Computed values

Crystal & Symmetry & Case & Theory & Remark & Result \\
\hline
Zr$_{8}$N$_{7}$(1 1 0) surface & C2/m & terminated by 2 Zr over 2 N, 2 Zr and 2 N and, on the other side, terminated by N over 2 Zr & r2SCAN meta-GGA & - & averaged surface energy E$_{surf}$ 2.25 J/m2; average tensile surface stress (τ$_{11}$ + τ$_{22}$)/2 1.2 N/m \\
Sm$_{2}$OS$_{2}$(1 0 0) surface & P2$_{1}$/c & terminated by S over Sm, from the bulk band edges & HSE06 hybrid DFT & 4f levels left out & EA 2.15 eV \\
CsBa$_{2}$Cr$_{2}$F$_{11}$(0 0 1) surface & I4/mmm & terminated by Cr over 4 F and, on the other side, terminated by CsF over Cr & r2SCAN+U & - & averaged surface energy E$_{surf}$ 0.47 J/m2; E − E$_{VBM}$ of occupied surface states 0.58 eV; energy of the lowest unoccupied surface state below the CBM 1.26 eV; average tensile surface stress (τ$_{11}$ + τ$_{22}$)/2 -0.1 N/m \\
CdGeN$_{2}$ & I-42d & aluminum atom occupying a germanium lattice site & HSE06 hybrid DFT & further charges may be stable & trap level E$_{t}$ − E$_{v}$ (0/-) 0.41 eV; trap depth E$_{c}$ − E$_{t}$ (0/-) 1.61 eV \\